Computed values

Task: estimate the r²SCAN result for RbZrSbO<sub>5</sub> (space group #62).
Answer: magnetization M 0.00 μ_B/atom